Calculated properties

optB88-vdW gives Ti2STe3 (P3m1) a mean atomic volume of 26.5 Å3/atom.
r2SCAN+D3(BJ) predicts that O8Sn7Zn (#25) ((001)-plane biaxial strain: -0.5%) has a unit-cell edge length a of 3.796 Å, a lattice constant b of 7.523 Å, a c-axis length of 9.545 Å, a density of 6.241 g/cm^3, a mean nearest-neighbour distance of 2.153 Å and a distance from oxygen to the closest atom in its first coordination shell of 1.993 Å.
LDA predicts that GaSb3SeTe5 (#6) has a mean atomic volume of 28.7 Å3/atom.
PBEsol predicts that T′-CuLa2O4 (#139) (+1.2% uniaxial strain parallel to [110]) (remark: doubtful) has a near-Fermi-level density of states (DOS, window half-width ≈ 0.2 eV) of 0.126 states/eV per atom and a uniaxial stress (tension positive) of 3.018 GPa.
PBE gives M'-O4TaY (#13) (+2% uniaxial deformation along [010], cell otherwise fixed) (remark: doubtful: the k-points may have missed a band edge, or a crossing of bands) a conduction-band effective mass of 1.93 m₀.
MACE-MPA-0 (machine-learned potential) predicts that In3As2Sb (Imm2) (-3% uniaxial strain along [100], other dimensions held) has a strain energy Es of 7.130 meV/atom and a uniaxial stress (tension positive) of -2.438 GPa.
PBEsol predicts that AlGaInN3 (#186) has a formation energy from the elements of -0.59 eV/atom.
PBEsol gives Ag2BiCu (#225) (external pressure of 8 GPa) a near-Fermi-level density of states (DOS, window half-width ≈ 0.2 eV) of 0.345 states/eV per atom and a mean Fermi velocity ⟨vF⟩ of 7.590 10⁵ m/s.